DFT (LDA) gives Pd3Ga [P63/mmc] (on the lattice of Pd3Al) a D(E) averaged from about 0.2 eV below to about 0.2 eV above EF of 0.891 states/eV per atom.
DFT-r2SCAN predicts that tetragonal Rh3Ag2Cu2 [I4mm] has a D(E) averaged from about 0.2 eV below to about 0.2 eV above EF of 0.916 states/eV per atom.
WC gives TaW3 [Immm] (+1.5% biaxial strain in the (100) plane) a D(E) averaged from about 0.2 eV below to about 0.2 eV above EF of 0.396 states/eV per atom and an average Fermi velocity of 7.506 10⁵ m/s.
r2SCAN-L gives orthorhombic Hf3Nb3Ir2 [Pmm2] a D(E) averaged from about 0.2 eV below to about 0.2 eV above EF of 0.869 states/eV per atom.
GAM gives HfAu4Hg [C2/m] a D(E) averaged from about 0.2 eV below to about 0.2 eV above EF of 0.378 states/eV per atom.
LAK predicts that Sc3BiO [Pm-3m] has a D(E) averaged from about 0.2 eV below to about 0.2 eV above EF of 1.139 states/eV per atom.
SCC-DFTB (tight binding) gives face-centered cubic Ag (+1.5% biaxial strain in the (110) plane) a D(E) averaged from about 0.2 eV below to about 0.2 eV above EF of 0.339 states/eV per atom, an average Fermi velocity of 11.66 10⁵ m/s, an elastic strain energy of 2.805 meV/atom and a half-trace of the in-plane stress tensor (compression negative) of 1.630 GPa.
DFT-PBEsol predicts that VMn2Ge [P4/mmm] (-1.2% biaxial strain in the (100) plane) has a D(E) averaged from about 0.2 eV below to about 0.2 eV above EF of 0.733 states/eV per atom, an average Fermi velocity of 2.339 10⁵ m/s, a spin polarization near EF of -69.80 %, a max. atomic spin moment ms of 0.668 μ_B, an elastic strain energy of 4.657 meV/atom and a half-trace of the in-plane stress tensor (compression negative) of -5.287 GPa.
optB86b-vdW+SOC gives tetragonal CuNi2In [I-4m2] (on the lattice of PtNi2In) a D(E) averaged from about 0.2 eV below to about 0.2 eV above EF of 0.649 states/eV per atom and a max. atomic spin moment ms of 0.000 μ_B.
optB86b-vdW+SOC gives orthorhombic Pt3Ni3Zn2 [Pmmm] a D(E) averaged from about 0.2 eV below to about 0.2 eV above EF of 1.016 states/eV per atom, a max. atomic spin moment ms of 0.406 μ_B and a largest absolute orbital contribution to an atom's magnetic moment of 0.044 μ_B.
rev-vdW-DF2 predicts that tetragonal YPt2B2C [I4/mmm] (-1% uniaxial strain along [001]) has a D(E) averaged from about 0.2 eV below to about 0.2 eV above EF of 0.353 states/eV per atom.
DFT-r2SCAN predicts that orthorhombic MoCu5 [Cmmm] (on the lattice of MoIr5) has a D(E) averaged from about 0.2 eV below to about 0.2 eV above EF of 1.015 states/eV per atom.
DFT-PBEsol gives ZrTi2Ta6 [C2/m] a D(E) averaged from about 0.2 eV below to about 0.2 eV above EF of 1.658 states/eV per atom, a polycrystalline shear modulus in the Voigt-Reuss-Hill approximation of 44.83 GPa, a Young's modulus (Voigt–Reuss–Hill average) of 123.4 GPa, a Poisson's ratio νH in the Hill approximation of 0.377, a polycrystalline longitudinal elastic wave velocity vl of 4.145 km/s and an isotropic aggregate VS of 1.845 km/s.
DFT-PBEsol gives NiAs-type TiSe [P63/mmc] a D(E) averaged from about 0.2 eV below to about 0.2 eV above EF of 0.559 states/eV per atom and an average Fermi velocity of 2.486 10⁵ m/s.
HSE12s gives tetragonal ZrRu2N [P4/nmm] a D(E) averaged from about 0.2 eV below to about 0.2 eV above EF of 0.334 states/eV per atom, a spin polarization near EF of 5.92 % and a max. atomic spin moment ms of 2.135 μ_B.
DFT-r2SCAN gives tetragonal CsFe2P2 [I4/mmm] a D(E) averaged from about 0.2 eV below to about 0.2 eV above EF of 0.677 states/eV per atom, a polycrystalline shear modulus in the Voigt-Reuss-Hill approximation of 38.72 GPa, a Young's modulus (Voigt–Reuss–Hill average) of 95.48 GPa, a single-crystal elastic constant C11 of 139.1 GPa, a single-crystal elastic constant C12 of 48.95 GPa and a single-crystal elastic constant C13 of 29.10 GPa.
DFT-r2SCAN predicts that Y2TaP3O [Immm] has a D(E) averaged from about 0.2 eV below to about 0.2 eV above EF of 0.079 states/eV per atom.
rMS-RPBEl gives SrAl2HfO6 [P-6m2] a D(E) averaged from about 0.2 eV below to about 0.2 eV above EF of 0.120 states/eV per atom.
DFT (LDA) gives ZrTa3Si3Ge [Pm] a D(E) averaged from about 0.2 eV below to about 0.2 eV above EF of 0.548 states/eV per atom.
DFT (LDA) gives trigonal HfNbS3Te [P3m1] (remark: doubtful) a D(E) averaged from about 0.2 eV below to about 0.2 eV above EF of 0.568 states/eV per atom.
vdW-DF3-opt2 predicts that tetragonal Ba2Zn7Cd [P-4m2] has a D(E) averaged from about 0.2 eV below to about 0.2 eV above EF of 0.707 states/eV per atom.
LAK predicts that trigonal Ni2PtCu4Al3 [P3m1] has a D(E) averaged from about 0.2 eV below to about 0.2 eV above EF of 0.373 states/eV per atom.
DFT-PBEsol predicts that orthorhombic Au3Zn [Immm] has a D(E) averaged from about 0.2 eV below to about 0.2 eV above EF of 0.265 states/eV per atom and an average Fermi velocity of 10.81 10⁵ m/s.
DFT-PBEsol predicts that tetragonal BaMgCu [P4/nmm] (-1% biaxial strain in the (001) plane) has a D(E) averaged from about 0.2 eV below to about 0.2 eV above EF of 0.729 states/eV per atom and a half-trace of the in-plane stress tensor (compression negative) of -0.242 GPa.